Computed values

r2SCAN molecular dynamics predicts that the recoil ejection of Ti from the surface of TiN(100) after 2.8 per nm² N-to-3 F replacements on the bare surface (kick along the outward normal to the Ti atom, which has 1 Ti-N and 4 Ti-F bonds to the surface and lies 0.20 Å below the highest atom, 0.71 nm² cell at 0 K) (remark: not checked against measurements; the free atom's calculated spin isn't the real one's) has an estimated residual outward kinetic energy of Ti after escape, for a recoil energy of 9.018 eV of 0.16 eV, an estimated residual outward kinetic energy of Ti after escape, for a recoil energy of 9.597 eV of 0.73 eV and an estimated residual outward kinetic energy of Ti after escape, for a recoil energy of 15.26 eV of 5.90 eV.